crystal & symmetry & case & method & electron effective mass m* [m_0] \\
\hline
trigonal Ga2In2SSe3 & P3m1 & -1% equibiaxial strain in (0001) & vdW-DF & 0.13 \\
trigonal AlYScN3 & P3m1 & - & optB88-vdW & 0.30 \\